crystal  space group  system  functional  remark  result
TaSiGe  P3₁12  -0.8% [0001] uniaxial strain  HSE06  -  volume 15.1 Å^3/atom
Pb₇SiC₄  P3m1  at 8 GPa  LDA  -  density of states within about 0.4 eV of the Fermi energy 0.315 states/eV per atom
carbon diselenide  Pbcn  -  evGW0@PBEsol  -  calculated band gap Eg 4.72 eV
Ga8TeSe4S3  P3m1  -2.4% biaxial strain in the (0001) plane  PET-OMAD-S+D3(BJ) (machine-learned potential)  -  elastic strain energy 10.38 meV/atom; average of the two in-plane principal stresses (tension taken as positive) -3.224 GPa
Cu3Au-type Pt₃Cr  -  under biaxial strain of -3% in the (110) plane  PBEsol  -  orbital magnetic moment of the most magnetic element 0.110 μB; elastic strain energy 36.57 meV/atom; average of the two in-plane principal stresses (tension taken as positive) -13.09 GPa
Hf₂ZrPb₃O₉  Cm  -  LAK  -  calculated smallest direct gap 3.686 eV
Fe₃Sr₂O₅  Cmmm  -  PET-OMat-S (machine-learned potential)  -  volume 14.5 Å^3/atom
Al₃Mo₂  I4/mmm  under biaxial strain of +1.2% in the (001) plane  rSCAN  -  calculated band gap Eg 0.00 eV
B₅P₂BiSb₂  R3m  -  r2SCAN  -  crystallographic density Dx 5.907 g/cm³; avg. NN distance rNN 2.104 Å; a 3.561 Å; lattice parameter c 43.67 Å; average distance from the Bi site to its 4 nearest neighbors 2.279 Å
BiGd₄SbC₄  P4/mmm  -  PBEsol  -  total magnetic moment per atom 2.77 μB per atom
niccolite (nickel arsenide)  -  under biaxial strain of +1.5% in the (10-10) plane  r2SCAN  -  minimum optical phonon frequency ω_min at the Γ point (imaginary modes negative) 111.1 cm-1
TaCr3Al2C2  P3m1  -  r2SCAN  -  K0 200 GPa
Fe5Ge  P-3m1  no spin  LDA+SOC  -  calculated band gap Eg 0.00 eV
SnPbSe₂  Amm2  -1% [010] uniaxial strain  LDA  -  volume 26.1 Å^3/atom
ordered Sr₀.₂Ca₀.₈Ag  P4/mmm  under biaxial strain of +1% in the (001) plane  BLYP  -  density of states within about 0.2 eV of the Fermi energy 0.734 states/eV per atom
C₁₂H₁₆CdN₂S₈  C2/m  under biaxial strain of +0.8% in the (010) plane  r2SCAN+D3(BJ)  doubtful  hole conductivity effective mass (directional harmonic mean) 3.144 mₑ
NbMoS₄  Pmmn  -  rVV10  -  K0 54 GPa
MnCaO₂  P4/mmm  parallel spins  r2SCAN  -  density of states within about 0.4 eV of the Fermi energy 0.181 states/eV per atom; spin polarization near the Fermi level 9.16 %; highest spin magnetic moment among all atomic sites 3.477 μB
AuAgS  Ima2  -  HSE06+D3(BJ)  -  calculated smallest direct gap 1.717 eV; median energy of optical transitions 4.766 eV
Cd4MnS4Se  I-4  spins ferromagnetic  N12  -  CBM effective mass 0.12 mₑ
ordered Cs₂Cd₀.₅Zn₀.₅Ge  C2/m  under biaxial strain of +1.5% in the (001) plane  r2SCAN  -  maximum first-shell Ge–neighbour separation r_max 2.594 Å; (001) out-of-plane strain -1.515 %
AuPt₂Sr₆  P-31m  -  HSE06  doubtful: it includes the strain energy of another functional's geometry  E_f -0.63 eV/atom
Bi₂Ba₅OS  P4/mmm  -  r2SCAN  -  CBM effective mass 0.26 mₑ
BiInZr₄  Cmmm  under biaxial strain of +3% in the (100) plane  PBEsol  -  density of states within about 0.2 eV of the Fermi energy 0.759 states/eV per atom; elastic strain energy 21.04 meV/atom; average of the two in-plane principal stresses (tension taken as positive) 4.779 GPa